Computed values

1. tetragonal FeCu<sub>2</sub>GeSe<sub>4</sub> (space group I-42m): r²SCANh band gap by r2SCANh 1.15 eV, excess of the least direct gap over the band gap by r2SCANh 0.24 eV
2. cubic IrFeGe (space group F-43m): PBE largest atomic moment 2.84 μB, magnetisation 0.71 T, size of the spin polarisation at Fermi level 82 %, lead of parallel spins over the best other order 128 meV per magnetic atom